Calculations on a pair made of nitrogen on a lattice site and gold on a lattice site in Si (silicon) (charge -1, spin 1/2, about Cs symmetry, nucleus: Si with 4 Si at 2.31 to 2.36 Å, 3.83 Å from the atom with the most spin, mean of 2 alike) with HSE06 (remark: the isotropic part lacks core polarization) yield an isotropic ²⁹Si hyperfine coupling a of -19.2 MHz and an axial ²⁹Si hyperfine coupling b (A∥ = a + 2b) of -2.50 MHz.